* calcium-doped Cu<sub>2</sub>O with a dopant concentration of 10^17.7 cm⁻³, grown at 625 °C with anion share 1 and a hydrogen partial pressure of 10^0 bar: VASP (PBEsol) (remark: hydrogen from H2 or its compound with the anion, whichever gives it the lower chemical potential) decimal logarithm of the hole number density per cubic centimetre 20.31
* GaAs doped to 10^18 cm⁻³ with zinc and grown at 400 °C with the anion chemical potential a fraction 0.5 of the way from the anion-poor to the anion-rich limit: VASP (PBEsol) (remark: in holes, at the solubility limit) log₁₀(doping limit/cm⁻³) 20.11
* RhF2 (P21/c): r²SCAN theoretical E<sub>g</sub> 0.89 eV
* AcAuSb (#194): r²SCAN E<sub>f</sub> -1.08 eV atom⁻¹
* sodium orthosilicate (#114): r²SCAN theoretical E<sub>g</sub> 4.06 eV
* Ca<sub>3</sub>NF<sub>3</sub> (#221): r2SCAN+rVV10 magnetization M 0.00 μB per atom
* IrAuBe<sub>2</sub>(210) surface (#225): PBE E<sub>vac</sub> − E<sub>F</sub> 4.78 eV
* Hg<sub>2</sub>CdZnS<sub>4</sub> (#82): r2SCAN+rVV10 theoretical E<sub>g</sub> 0.79 eV
* thallium formate (#52): r²SCAN magnetization M 0.00 μB per atom
* ⅔ H + ⅓ SH on diamond (111): VASP (PBE) ΔE of the grafting reaction 0.362 eV per site, IE 4.46 eV
* Sr2(PO4)I (P21/c): evGW0 theoretical E<sub>g</sub> 7.07 eV
* Mo2O5Cl2 (C2): r2SCAN+D4 theoretical direct band gap 2.25 eV
* Ge knocked out of SiC: PBEsol Born-Oppenheimer dynamics displacement threshold T<sub>d</sub> 21.9 eV
* sodium molybdate (#63): r²SCAN self-trapping energy of the electron polaron 1.14 eV, self-trapped electron level depth 2.50 eV, Mo-site electron polaron level below the conduction band edge 2.50 eV
* zincblende gallium arsenide(110) surface: r2SCAN+rVV10 ionization potential (IP) 5.16 eV [expt.: ionisation energy 5.47 eV (single crystal, (110) face, cleaved surface, photoelectric yield spectra)]
* CrNiP (#62): r²SCAN average volume per atom 11.8 Å3/atom